First-principles data

crystal, case, method, IP [eV]
BSe (boron monoselenide), "ultrathin sheet, two layers, turned 180°, Se over Se", MS-B86bl, 5.59